DFT results

When the potassium yttrium silver telluride KYAgTe₄ [No. 129] is calculated with r²SCAN+rVV10, the net magnetization is 0.0 μB/atom.